- olivine-type EuNaGeO4: r2SCAN and HSE06 strongest IR peak position 626 cm⁻¹, absolute infrared intensity of the most intense band 741 km/mol, sum of infrared (IR) band intensities 4493 km/mol, largest ωLO among the polar modes 831 cm⁻¹